Calculated properties

Task: estimate the r2SCAN result for an arsenic-for-hafnium substitution (AsHf) in monoclinic HfO2 (total spin moment of 1 μB in the 0 charge state and 0 μB in the -1 charge state) (remark: one charge is never the lowest (negative U); the host also self-traps holes; such barriers missed their lab check, and real ones can be far lower).
Answer: Marcus capture barrier (hole capture at charge -1) 0.02 eV

Q: What does HISS give for a complex of a hydrogen interstitial and an oxygen-site vacancy (H_i–V_O) in bixbyite In2O3 (Ia-3) (total magnetic moment 1 μB for q = +2 and 0 μB for q = +1, metastable configuration at q = +1) (remark: one charge is never the lowest (negative U); the pair isn't bound at some charges; the host also self-traps holes; from an extrapolated curve; such barriers missed their lab check, and real ones can be far lower)?
A: The Marcus capture barrier (hole capture at charge +1) is 2.26 eV.

Task: estimate the r2SCAN result for Mn on Si's site in diamond cubic Si (Fd-3m) (net spin 4 μB at charge -1 and 5 μB at charge -2) (remark: one charge would lose its carrier to a band; such barriers missed their lab check, and real ones can be far lower).
Answer: Marcus capture barrier (electron capture at charge -1) 0.13 eV and Marcus capture barrier (hole capture at charge -2) 1.94 eV

Task: estimate the r2SCAN result for an oxygen-site vacancy (VO) in low quartz (SiO2) (total spin moment of 0 μB in the +2 charge state and 1 μB in the +1 charge state) (remark: one charge is never the lowest (negative U); other motions may carry the capture; the carrier changes its orbital on the way; one vibration describes it poorly; such barriers missed their lab check, and real ones can be far lower).
Answer: Marcus capture barrier (electron capture at charge +2) 0.33 eV

Q: What does HSE06 give for a carbon-site vacancy (VC) in 4H-SiC (P63mc) (C site with quasi-cubic stacking, spin magnetic moments of 1 μB in the +1 charge state and 0 μB in the 0 charge state, with the 0 state in a metastable atomic configuration) (remark: such barriers missed their lab check, and real ones can be far lower)?
A: The Marcus capture barrier (electron capture at charge +1) is 0.18 eV, the classical capture barrier from the configuration-coordinate curves (hole capture at charge 0) is 0.51 eV and the Marcus capture barrier (hole capture at charge 0) is 0.42 eV.

Task: estimate the HSE06 result for K on Ga's site in wurtzite GaN (P63mc) (net spin 0 μB at charge +2 and 1 μB at charge +1) (remark: the spin is unsure; may be a broken-symmetry spin state; other motions may carry the capture; such barriers missed their lab check, and real ones can be far lower).
Answer: Marcus capture barrier (electron capture at charge +2) 2.22 eV

Q: What does HISS give for a bismuth-for-silicon substitution (BiSi) in β-Si3N4 (total magnetic moment 1 μB for q = 0 and 0 μB for q = -1, metastable configuration at q = -1) (remark: one charge is never the lowest (negative U); such barriers missed their lab check, and real ones can be far lower)?
A: The Marcus capture barrier (electron capture at charge 0) is 1.46 eV, the classical capture barrier from the configuration-coordinate curves (hole capture at charge -1) is 2.20 eV and the Marcus capture barrier (hole capture at charge -1) is 1.49 eV.

Task: estimate the DD-r2SCAN result for a zirconium-site vacancy (VZr) in monoclinic ZrO2 (total magnetic moment 0 μB for q = -2 and 1 μB for q = -3, metastable configuration at q = -3) (remark: one charge is never the lowest (negative U); one vibration describes it poorly; the host also self-traps holes; from an extrapolated curve; such barriers missed their lab check, and real ones can be far lower).
Answer: Marcus capture barrier (hole capture at charge -3) 0.10 eV